Simulation summary

At the PBEsol level, S<sub>2</sub>ScTl (space group P6<sub>3</sub>/mmc, No. 194) ((10-10)-plane biaxial strain: -1%) shows a lowest zone-center optical phonon frequency (negative if imaginary) of 36.89 cm-1, a direction-averaged optical dielectric constant of 9.487 and a long-wavelength index of refraction (isotropic average) of 3.080.

At the rVV10 level, PbS<sub>2</sub>Sb<sub>2</sub>Te<sub>2</sub> (space group R-3m, No. 166) shows a volume of 30.0 Å³/atom.